Calculated properties

compound, space group, case, method, result
K3PuV2O8 (potassium plutonium vanadium oxide), P-3m1, -, r²SCAN shifted to the HSE06 gap, n_o(589 nm) 2.26; real part of the refractive index for E ∥ c at 589 nm 2.08
Y3Sn2, P4/mbm, 119Sn Mössbauer spectrum, r2SCAN meta-GGA, tin isomer shift referenced to SnO2 or CaSnO3 1.80 mm/s; quadrupole splitting (QS) at the Sn site -1.25 mm/s; electric field gradient (EFG) V_zz at tin nuclei 14.9 ×10²¹ V/m²; asymmetry parameter of the electric field gradient at Sn 0.21
La-Pd-Au-Zn compound LaPd2Au2Zn, Cmmm, -, r2SCAN meta-GGA, ratio of absorption cross-section to particle volume for a small sphere suspended in water at wavelengths of 400 to 700 nm 21 μm²/μm³; ratio of absorption cross-section to particle volume for a small sphere suspended in water at wavelengths of 700 to 1350 nm 5.9 μm²/μm³
LiCaBO3, Pbca, -, r2SCAN meta-GGA, single-crystal elastic constant C44 64.0 GPa; single-crystal elastic constant C55 29.7 GPa; single-crystal elastic constant C66 44.9 GPa
CaCuNiF6 (calcium copper nickel fluoride), P42nm, -, r²SCAN+U, number of electrons in occupied 3d states per Cu atom 9.1; Cu 3d-band center vs. VBM (occupied states) -3.09 eV; number of electrons in occupied 3d states per Ni atom 8.1; Ni 3d-band center vs. VBM (occupied states) -1.85 eV; number of electrons in occupied 2p states per F atom 5.8; F 2p-band center vs. VBM (occupied states) -3.03 eV
β-KSiH3, Pnma, -, r2SCAN meta-GGA, Pugh ratio (K/G) 1.41; longitudinal elastic wave velocity (v_l) 4.25 km/s; shear-wave speed c_s 2.56 km/s; average acoustic velocity 2.83 km/s; Debye temperature θ_D 335 K; amorphous limit of the lattice thermal conductivity 0.82 W/(m·K)
La2Fe3Si5 (lanthanum iron silicide), Ibam, -, r2SCAN meta-GGA, N(E_F) 0.39 per eV per atom
BaSr2Ga2Si2 (barium strontium gallium silicide), Immm, -, r2SCAN meta-GGA, plasma frequency ω_p 2.35 eV; Fermi-surface rms average of v_F 4.70 ×10⁵ m/s; product of resistivity and mean free path 42.7 ×10⁻¹⁶ Ω m²; minimum unscreened plasma frequency 0.89 eV; maximum plasma energy ħω_p 3.19 eV; resistivity × MFP along the best axis 23.5 ×10⁻¹⁶ Ω m²